DFT-PBE predicts that the (100) facet of orthorhombic IrSi (thickness t = 11.1 Å) has a surface energy of 2.49 J/m2. GFN1-xTB (tight binding) predicts that ordered Si₀.₁₂₅Ge₀.₈₇₅ (P4̄3m) has a volume of 24.0 Å³/atom.